Calculated properties

r2SCAN+rVV10//rev-vdW-DF2 predicts that solid Os(C5Me5)H5 (crystallizing as discrete molecules in P21212, with Z = 4 for the primitive cell) (remark: the same calculation in rev-vdW-DF2 missed its lab check on differences between like compounds; melting and decomposition are ignored; a very soft mode may overstate the entropy and pressure) has a log10 vapour pressure (Pa) at 25 °C of -0.8, a log10 vapour pressure (Pa) at 50 °C of 0.5, a log10 vapour pressure (Pa) at 100 °C of 2.4, a log10 vapour pressure (Pa) at 150 °C of 3.9 and a temperature for a sublimation pressure of 1 Torr of 365 K.
r2SCAN+rVV10//rev-vdW-DF2 predicts that solid Pt(C8H8NO)2 (C8H8NO has SMILES CC([O-])=Cc1ccccn1) (hypothetical molecular crystal isostructural with its palladium counterpart, space group P21/c, 2 formula units per primitive cell) (remark: the same calculation in rev-vdW-DF2 missed its lab check on differences between like compounds; melting and decomposition are ignored) has a log10 vapour pressure (Pa) at 25 °C of -9.6, a log10 vapour pressure (Pa) at 175 °C of -0.5, a log10 vapour pressure (Pa) at 225 °C of 1.3, a log10 vapour pressure (Pa) at 275 °C of 2.8 and a temperature for a sublimation pressure of 1 Torr of 524 K.